r²SCAN+rVV10 predicts that bare Nb(110) following nitrogen adsorption, 3.3 × 10¹⁴ cm⁻² N added (lateral cell area of 0.92 nm²) (remark: from a provisional projection) has an initial-state average ICOHP of the back bonds to Nb left unbroken, for surface Nb that gains 1 added N neighbours of -1.99 eV and a mean ICOHP per intact Nb–Nb back bond in the modified surface, surface Nb carrying 1 added N of -1.75 eV.